First-principles data

Formula & Case & Theory & Remark & Result \\
\hline
clean Si(100)-p(2×2) with buckled dimers & surface Si atom (bonded to 3 Si, and to C of the adsorbate; 0.3 Å below the adsorbate-free surface's top heavy atom; one of 4 alike) beside intact adsorbed benzene, adsorbate coverage of 0.85 per nm² & r²SCAN ΔSCF on r²SCAN+rVV10 geometries & - & binding energy E_b of the silicon 2p3/2 level with respect to the vacuum level of the surface without adsorbates (calibrated to one measured line) 104.24 eV; binding energy offset of the silicon 2p3/2 photoemission peak from the substrate's own peak -0.01 eV; initial-state contribution to the Si 2p3/2 core-level shift relative to the substrate peak -0.12 eV; final-state (screening) contribution to the Si 2p3/2 binding energy shift from the substrate line 0.11 eV \\
amorphous SiO2 with 4.1 OH per nm² & surface Si atom (bonded to 3 O, and to C of the adsorbate; 1.2 Å below the adsorbate-free surface's top heavy atom) beside reacted C2H4 (inserted into a surface Si-O bond), coverage 0.69 per nm² & HSE06 ΔSCF on r²SCAN+rVV10 geometries & its lab check passed, but had no case like this; one small patch, and a learned potential made the glass; the surface is metastable, as it has a lower form; other products may be lower & binding energy E_b of the silicon 2p3/2 level with respect to the vacuum level of the surface without adsorbates (calibrated to one measured line) 108.37 eV; binding energy offset of the silicon 2p3/2 photoemission peak from the substrate's own peak -0.54 eV \\